Crystal	Case	Method	Remark	Result
amorphous Si3N4 with 4.3 NH2 and 4.3 NH per 100 Å² of surface	Mo(CO)6 adsorbed on a full inhibitor layer of methanesulfonic acid (bound by MeSO3H + NH2* → CH3SO3* + NH3; 3.4 per nm²), 10 Pa gas pressure, 1.16 nm² cell	transition-state theory on HSE06-D3(BJ)//r²SCAN+rVV10	not checked against measurements; one patch of a glass that a learned potential made; the slab has a lower form; with estimated vibrations	log10 θ_eq of the intact molecule at 250 °C, neglecting reactions -6.5
amorphous SiO2 with 4.1×10¹⁴ OH/cm²	tetraisopropoxohafnium adsorbed, 10 Pa gas pressure, 1.45 nm² cell	transition-state theory on rev-vdW-DF2//r²SCAN+rVV10	not checked against measurements; one patch of a glass that a learned potential made; the slab has a lower form	log10 θ_eq of the intact molecule at 250 °C, neglecting reactions -3.4
pristine Cu(111)	RuO4 adsorbed on a full inhibitor layer of diethyl sulfide (bound by Et2S → C4H9S* + ½ H2; 2.7 per nm²), 10 Pa gas pressure, 1.48 nm² cell	transition-state theory on rev-vdW-DF2//r²SCAN+rVV10	not checked against measurements; the inhibitors move aside, over an unknown barrier; with estimated vibrations	log10 θ_eq of the intact molecule at 250 °C, neglecting reactions 0.0
amorphous HfO2 with 6.7×10¹⁴ OH/cm²	tricarbonyl(trimethylenemethane)ruthenium adsorbed on a full inhibitor layer of acetylacetone (enol) (bound by Hacac + OH* → C5H7O2* + H2O; 3.3 per nm²), 10 Pa gas pressure, 1.19 nm² cell	transition-state theory on rev-vdW-DF2//r²SCAN+rVV10	not checked against measurements; one patch of a glass that a learned potential made; with estimated vibrations	log10 θ_eq of the intact molecule at 250 °C, neglecting reactions -10.0
pristine W(110)	bis(tert-butylimido)bis(dimethylamido)molybdenum adsorbed on a full inhibitor layer of acetic acid (bound by AcOH → C2H3O2* + ½ H2; 7.4 per nm²), 10 Pa gas pressure, 1.48 nm² cell	transition-state theory on rev-vdW-DF2//r²SCAN+rVV10	not checked against measurements; with estimated vibrations	log10 θ_eq of the intact molecule at 250 °C, neglecting reactions -11.2
amorphous Al2O3 with 7.2×10¹⁴ OH/cm²	MoCl5 adsorbed on a full inhibitor layer of (dimethylamino)trimethylsilane (bound by SiMe3(NMe2) + H* → SiC3H9* + C2H7N; 2.7 per nm²), less one molecule per cell,, 10 Pa gas pressure, 1.11 nm² cell	transition-state theory on r²SCAN+rVV10	not checked against measurements; one patch of a glass that a learned potential made; the slab has a lower form; with estimated vibrations	log10 θ_eq of the intact molecule at 400 °C, neglecting reactions -2.2
bare Ru(0001)	HfCl4 adsorbed on a full inhibitor layer of benzaldehyde (bound by benzaldehyde → C7H5O* + ½ H2; 2.5 per nm²), 1.57 nm² cell, gas at 10 Pa	transition-state theory on rev-vdW-DF2//r²SCAN+rVV10	not checked against measurements; the inhibitors move aside, over an unknown barrier; with estimated vibrations	log10 θ_eq of the intact molecule at 250 °C, neglecting reactions -4.2
pristine Mo(110)	MoO2Cl2 adsorbed on a full inhibitor layer of hexamethyldisilazane (bound by SiMe3(NHSiMe3) → SiC3H10N* + SiC3H9*; 1.3 per nm²), 10 Pa gas pressure, 1.54 nm² cell	transition-state theory on rev-vdW-DF2//r²SCAN+rVV10	not checked against measurements; the adsorbed precursor is ionized, so this holds only at about one per cell; with estimated vibrations	log10 θ_eq of the intact molecule at 400 °C, neglecting reactions -9.5
hydroxylated monoclinic ZrO2(-111), with 4.5 bridging OH per nm²	bis(ethylcyclopentadienyl)ruthenium adsorbed on a full inhibitor layer of ethanol (bound by EtOH + OH* → C2H5O* + H2O; 4.5 per nm²), less one molecule per cell,, 1.33 nm² cell, gas at 10 Pa	transition-state theory on ωB97M-V//r²SCAN+rVV10	not checked against measurements; with estimated vibrations	log10 θ_eq of the intact molecule at 250 °C, neglecting reactions -5.0
a-Ta2O5 slab with 4.7 OH per nm² following the reaction MoCl5 → MoCl4(ads) + Cl(ads) (one O migrates from the surface onto Mo during relaxation of the product)	H2 adsorbed, 10 Pa gas pressure, 1.27 nm² cell	transition-state theory on HSE06-D3(BJ)//r²SCAN+rVV10	not checked against measurements; one patch of a glass that a learned potential made; the precursor's own reaction is doubtful; the reference surface relaxed to a lower form; the slab has a lower form	log10 θ_eq of the intact molecule at 250 °C, neglecting reactions -7.0
clean (100) surface of TiN	bis(tert-butylimido)bis(dimethylamido)molybdenum adsorbed on a full inhibitor layer of ethanol (bound by EtOH → C2H5O* + ½ H2; 6.7 per nm²), 10 Pa gas pressure, 1.78 nm² cell	transition-state theory on optB88-vdW//r²SCAN+rVV10	not checked against measurements; with estimated vibrations	log10 θ_eq of the intact molecule at 250 °C, neglecting reactions -8.3
pristine Co(0001)	butanal adsorbed, 10 Pa gas pressure, 0.84 nm² cell	transition-state theory on optB88-vdW//r²SCAN+rVV10	not checked against measurements	log10 θ_eq of the intact molecule at 250 °C, neglecting reactions -4.2
amorphous TiO2 with 4.1×10¹⁴ OH/cm²	bis(ethylcyclopentadienyl)ruthenium adsorbed, 10 Pa gas pressure, 1.46 nm² cell	transition-state theory on rev-vdW-DF2//r²SCAN+rVV10	not checked against measurements; one patch of a glass that a learned potential made	log10 θ_eq of the intact molecule at 250 °C, neglecting reactions -4.0